Compound; Symmetry; Case; measured; Theory; Remark; Electron effective mass m* [mₑ]
indium gallium cadmium oxide InGaCdO4; R3m; -; -; PBE+D3(BJ); -; 0.14
strontium lead hafnium oxide SrPbHf2O6; Pmm2; -; -; DFT-PBE; doubtful; 1.08
sodium lanthanum yttrium oxide Na2LaYO4; C2/m; -3% uniaxial strain along [100]; -; DFT-PBEsol; -; 0.46
PbSeO3; -; 2D form; -; DFT (LDA); -; 1.14
magnesium zinc cadmium oxide Mg4ZnCdO6; Pm; +1% biaxial strain in the (001) plane; -; DFT-r2SCAN; -; 0.31
cadmium scandium oxide CdSc2O4; I-4; at 4 GPa; -; DFT-PBEsol; -; 0.58
thallium vanadium selenide Tl3VSe4; I-43m; -; -; DFT-PBE; -; 1.46
ZrSi3O8; Fmm2; +3% biaxial strain in the (100) plane; -; AM05; -; 1.60
cesium aluminum gallium sulfide Cs2AlGaS4; C2; -; -; MS2; -; 0.43
LiAg3Cl4; C2/m; +1.5% biaxial strain in the (001) plane; -; DFT-PBE; -; 0.31
yttrium aluminum oxide YAlO3; I4/mcm; -; -; DFT (LDA); -; 0.60
ZnBaAsF; P4/nmm; -; -; LAK; -; 0.23
copper gallium aluminum telluride Cu2GaAlTe4; I-4; +1.2% uniaxial strain along [100]; -; PBE+D3(BJ); -; 0.05
ZrPCl; P-4m2; at 0.5 GPa; -; DFT (LDA); -; 0.17
anatase (TiO2); -; +3% biaxial strain in the (100) plane, other dimensions held; unstrained TiO2 (anatase, I41/amd): electron mass 1 m_e (approximate); GFN1-xTB (tight binding); doubtful; 1.19
hafnium zirconium oxide HfZr3O8; Amm2; +2.25% uniaxial strain along [010], other dimensions held; -; DFT-PBE; -; 0.85
Ca3ZrTi2O9; P4/mmm; -; -; DFT-PBEsol; -; 0.60
indium selenide InSe; -; 2D form; -; PBE+D3(BJ)+SOC; -; 0.18
LiInO2; I41/amd; -; -; TPSS; -; 0.28
orthorhombic SiSe2; -; -; -; DFT (LDA); -; 0.54
Ge3SSeTe; I4mm; -; -; DFT-PBE; -; 0.24
barium strontium tin oxide BaSr2Sn3O9; P4/mmm; +1.5% biaxial strain in the (001) plane; -; DFT-PBE; -; 0.15
strontium titanium tin oxide Sr2TiSnO6; I4/m; +1% biaxial strain in the (001) plane, other dimensions held; -; DFT-PBEsol; -; 0.60
lead tin titanium oxide Pb2SnTiO6; Pmm2; -; -; DFT-PBEsol; -; 0.82